Computed values

Task: estimate the PBEsol ΔSCF on r2SCAN geometries result for a vanadium atom occupying a Hf lattice site in zircon-type hafnium silicate (charge +1, atom: Hf with 8 O at 2.11 to 2.37 Å, 3.6 Å from the defect) (remark: such values missed their lab check, which had only other elements; the frozen core may make Hf's shifts 10 to 20% too large).
Answer: Hf 4f core-level binding energy shift from the defect-free crystal 0.23 eV

Q: What does PBEsol ΔSCF on HSE06 geometries give for a Hf atom (bonded to 6 O at 2.03 to 2.27 Å; 2.2 Å from the defect's centre; 3.2 Å into the amorphous HfO2 from the SiO2/HfO2 interface nearest the channel's upper face) at an O vacancy (charge +2; 2.9 Å into the amorphous HfO2 from the SiO2/HfO2 interface nearest the channel's upper face) in a stack of HfO2/SiO2/(110) Si heterostructure (remark: atoms' shifts narrowly missed their lab check; one small model of the interface; atoms move off their sites; the defect has rebonded away from its first site; without the defect, a final state kept from drawing electrons into an empty level; a final state kept from drawing electrons into an empty level; the frozen core made Hf's shifts 21% too large in test molecules)?
A: The Hf 4f CLS vs. the same atom with the defect absent is 0.55 eV, the initial-state part of the defect-induced Hf 4f BE shift (same atom, with vs. without the defect) is 0.62 eV and the core-hole screening contribution to the Hf 4f shift with respect to the same atom in the absence of the defect is -0.07 eV.